compound; symmetry; case; functional; remark; result
Rb2HfO3; Pnma; -; HSE; -; volume 19.6 Å³ per atom
copper manganese arsenide; Pnma, No. 62; -; r²SCAN; -; "density 7.06 g/cm³; cohesive energy 3.58 eV/atom"
Si: silicon with 1 As and 1 B added, and 3 Si removed, structure d24249; -; -; our DFT code (PBEsol); -; energy from the start -0.40 eV
indium arsenate; P2/c, No. 13; -; HSE06 with spin-orbit coupling; -; "band gap with spin-orbit coupling in HSE06 3.18 eV; spin splitting at the valence edge in HSE06 0.000 meV; Rashba coefficient of the valence edge in HSE06 0.00 eV Å; spin splitting at the conduction edge in HSE06 0.000 meV; Rashba coefficient of the conduction edge in HSE06 0.00 eV Å; valley splitting of the valence edge in HSE06 0.000 meV"
PbPt2Cs; P63/mmc, No. 194; -; r2SCAN+rVV10; -; "density 9.89 g/cm³; cohesive energy 4.16 eV/atom; states at Fermi level 0.32 per eV per atom"
cadmium-doped GaN with a dopant concentration of 10^15.5 cm⁻³, annealed at 800 °C after growth at 800 °C, an anion share of 1 and a hydrogen partial pressure of 10^0 bar; -; -; VASP (PBEsol with hybrid band edges); hydrogen from H2 or its compound with the anion, whichever gives it the lower chemical potential; acceptor level 1.04 eV
BaScCu8; R-3m; no spin; r²SCAN; -; "density 6.51 g/cm³; cohesive energy 3.74 eV/atom; states at Fermi level 0.503 per eV per atom"
RbBaH3; P4/nmm; -; r²SCAN; -; energy of formation -0.45 eV per atom
LuYF6; P-6; -; PBEsol, at the ground state's structure; -; estimated depth of Ce³⁺'s 5d level below the conduction band 1.00 eV
Cu: the Cu(111) surface with 3 O and 3 H added, structure 3d8076; -; -; our DFT code (PBEsol); -; energy from the start -3.43 eV
ZrLaN2; I41/amd, No. 141; -; r²SCAN; -; volume 15.0 Å³ per atom
GaAs grown at 750 °C with anion share 0.55, incorporating 47% AlAs and 10^18.4 beryllium atoms per cm³; -; -; our DFT code (r2SCAN); -; "log10 of the holes per cm³ 18.26; acceptor level 0.0379 eV; supersaturation -0.732 eV"